V15CoC8 [Cm] by r2SCAN (remark: the magnetic order is undecided) -> maximum local magnetic moment 0.96 μB, magnetisation μ_0M 0.06 T, absolute spin polarisation at the Fermi level 6 %, FM stabilisation energy against the most favourable competing order 4 meV per magnetic atom
Ho2In [P63/mmc] by r2SCAN (remark: 4f moments left out; the magnetic order is undecided) -> maximum local magnetic moment 0.27 μB, magnetisation μ_0M 0.11 T, absolute spin polarisation at the Fermi level 60 %, FM stabilisation energy against the most favourable competing order 1 meV per magnetic atom
Mn3Ge5Br16 [C2/m] by r2SCAN (remark: the magnetic order is undecided) -> maximum local magnetic moment 4.51 μB, magnetisation μ_0M 0.08 T, FM stabilisation energy against the most favourable competing order -1 meV per magnetic atom
Fe3O2(O2)3 [R-3m] by r2SCAN (remark: the magnetic order is undecided) -> maximum local magnetic moment 3.65 μB, magnetisation μ_0M 0.55 T, absolute spin polarisation at the Fermi level 43 %, FM stabilisation energy against the most favourable competing order -213 meV per magnetic atom
NiCu5 [P-3m1] by r2SCAN (remark: the magnetic order is undecided) -> maximum local magnetic moment 0.37 μB, magnetisation μ_0M 0.00 T, absolute spin polarisation at the Fermi level 0.00 %, FM stabilisation energy against the most favourable competing order -1 meV per magnetic atom
Sr12Co10O27 [P1] by r2SCAN (remark: the magnetic order is undecided) -> maximum local magnetic moment 2.42 μB, magnetisation μ_0M 0.07 T, FM stabilisation energy against the most favourable competing order -3 meV per magnetic atom
ZrV2Se4 [C2/m] by r2SCAN -> maximum local magnetic moment 2.23 μB, magnetisation μ_0M 0.00 T, FM stabilisation energy against the most favourable competing order -117 meV per magnetic atom
La2In [P-6m2] by r2SCAN -> maximum local magnetic moment 0.34 μB, magnetisation μ_0M 0.00 T, absolute spin polarisation at the Fermi level 0.00 %, FM stabilisation energy against the most favourable competing order -9 meV per magnetic atom